DFT results

At the SevenNet-0 (machine-learned potential) level, the (100) surface plane of MgPt$_5$Pd$_2$ [I4/mmm] (9.7 Å thick film) shows a surface energy of 1.56 J/m2. According to r2SCAN+D3(BJ), Sr$_3$Sn$_2$O$_7$ [Cmcm] has a calculated widest gap near the Fermi level of 3.240 eV and a calculated gap between filled and empty levels of 3.240 eV. At the r2SCAN meta-GGA level, Ba substituting for W (5-fold site) in La2W2O9 [P-1] (1 in 4) shows a net spin moment of the cell of 4 μB and a largest spin moment on one atom of 0.841 μB. At the GAM level, a neutral Cu vacancy (next to 2 Cu and 8 Zn) in MgCu3Zn9 [P-1] (26-atom cell) shows a density of states within about 0.4 eV of the Fermi level of 0.247 states/eV per atom. According to DFT (PBEsol), Ba2AuN2 [C2/c, no. 15] has a density of states within about 0.2 eV of the Fermi level of 0.602 states/eV per atom. At the DFT (PBEsol) level, the (001) surface of LaAuZn2 [Cmcm] (6.8 Å film) shows a density of states within about 0.2 eV of the Fermi level of 0.573 states/eV per atom. According to PET-OMat-S (machine-learned potential), Fe$_5$Ag$_4$Ni [Pmmm] has a formation energy of 0.35 eV/atom. At the DFT-LDA level, the (100) surface of YScCr2O8 [I-4m2] (10.4 Å film) (remark: doubtful: it includes the strain energy of another functional's geometry) shows a surface energy of 0.76 J/m2. At the r2SCAN meta-GGA level, substitutional vanadium on the Hg site in stannite Cu2HgSnTe4 (1 in 4) shows a lattice constant a of 6.250 Å, a lattice constant c of 12.32 Å, a mean distance from the doped site to its 4 nearest neighbours of 2.693 Å and a change in volume per atom of -0.667 %. At the r2SCAN meta-GGA level, a sheet of Zr2Se3Te [C2/m] (1 layer) shows an electron affinity of 5.03 eV. According to r2SCAN+SOC, the (110) surface plane of LaYPdCu [F-43m] (5.0 Å thick film) (remark: doubtful: it includes the strain energy of another functional's geometry) has a surface energy of 0.83 J/m2. According to r2SCAN meta-GGA, RbTaP$_2$O$_8$ [C2/m] has a lattice constant a of 8.640 Å, a lattice constant b of 5.240 Å and a lattice constant c of 8.419 Å. According to r2SCAN meta-GGA, the (010) surface of Co6Ga5Al [Cmmm] (6.0 Å film) has a surface energy of 1.76 J/m2. According to DFT (PBEsol), the (010) surface of Sr2AgGa [Amm2] (4.5 Å film) (remark: doubtful) has a density of states within about 0.2 eV of the Fermi level of 0.716 states/eV per atom. According to DFT (PBEsol), the (11-20) surface of Rh3Zn2Sb [P-3m1] (6.5 Å film) has a surface energy of 1.44 J/m2. At the HSE06 hybrid DFT level, Co substituting for Cu in Ni2CuIn2 [P-3m1] (1 in 6) shows a density of states within about 0.4 eV of the Fermi level of 0.385 states/eV per atom, a spin polarisation near the Fermi level of -7.59 % and a largest spin moment on one atom of 2.151 μB. At the AM05 level, the (100) surface plane of LaZr$_2$Ga$_2$ [I4/mmm] (8.5 Å thick film) shows a density of states within about 0.2 eV of the Fermi level of 1.389 states/eV per atom. At the OFR2 level, BaSe$_2$O$_5$ [C2/c] shows a mean electron effective mass of 1.23 m_e. According to r2SCAN+D3(BJ)-ATM, the (100) surface of TiSiO4 [P-421m] (4.4 Å film) has an electron affinity of 4.71 eV. At the r2SCAN meta-GGA level, a neutral Ca vacancy defect (7-fold site) in Ca$_4$Ga$_2$Al [R-3m] (28 atoms/cell) shows a mean outward shift of the defect site's first shell of neighbours of -0.757 Å and a largest shift of a host atom of 1.408 Å. At the r2SCAN meta-GGA level, Ba$_2$Sr$_2$PdAu$_3$ [Pmm2] shows a density of states within about 0.4 eV of the Fermi level of 0.549 states/eV per atom and an energy of mixing from Sr4PdAu3 and Ba4PdAu3 in the Pmm2 structure of 7.623 meV/atom. At the r2SCAN+rVV10 level, the (110) surface plane of Hf$_5$Ru$_4$Ni [P4/mmm] (9.0 Å thick film) (remark: doubtful: it includes the strain energy of another functional's geometry) shows a surface energy of 2.57 J/m2. According to rVV10, TaW3SSe7 [Pm] has a density of states within about 0.4 eV of the Fermi level of 0.306 states/eV per atom. At the PET-OMat-S (machine-learned potential) level, substitutional Cu on the Co site (site 1 of 2) in Ti$_2$IrRhCo$_2$Al$_2$ [P-4m2] (1 in every 8 substituted) shows a substitution energy of 0.75 eV.